Calculated properties

At the DFT (LDA) level, La-doped wurtzite AlN (25% of cations replaced), dopants in full columns along [0001] (no applied stress, Al$_{36}$La$_{12}$N$_{48}$ supercell, polarity inversion in 48 f.u. via the lowest-energy unconstrained route found) (remark: not checked against measurements) shows a polarization reversal barrier of 68.3 meV per formula unit.